| Compound | Space group | Case | Functional | Remark | Surface energy γ [J m-2] |
|---|---|---|---|---|---|
| BaMg2As2 | I4/mmm | (100) surface, 8.6 Å film | HSE06 | - | 0.86 |
| orthorhombic NiGe(001) surface | - | 5.7 Å thin film | LDA | doubtful: it includes the strain energy of another functional's geometry | 1.70 |
| RuInO4(001) surface | P2/c | 10.4 Å thin film | HSE06 | not the ground state | 1.34 |
| RbZnI3(001) surface | C2/m | 5.8 Å thin film | r2SCAN | - | 0.05 |